compound; case; method; remark; Hf 4f7/2 core-level shift with respect to the substrate line [eV]
clean monoclinic HfO2(-111) slab; "surface Hf atom (bonded to 6 O, and to F of the adsorbate; 0.9 Å below the adsorbate-free surface's top heavy atom; one of 2 alike) beside reacted hexafluorobutadiene (split into C4F5 (on Hf and O) and F (on Hf)), θ = 0.76 nm⁻²"; HSE06 ΔSCF on r²SCAN+rVV10 geometries; "its lab check passed, but had no case like this; other products may be lower; less sure for a transition metal in a compound"; 0.18